Ag2 Cs3 F9 Hg1 in P-3m1 by r2SCAN → DOS(E_F) 0.081 per eV per atom
Cl2 F2 Rb1 Sb1 in P2/c by r2SCAN+rVV10 shifted to the HSE06 gap → n_b(589 nm) 1.69, index of refraction at 589 nm along a principal axis tilted 48° from a 1.79, refractive index at 589 nm at 32° to the c axis 2.01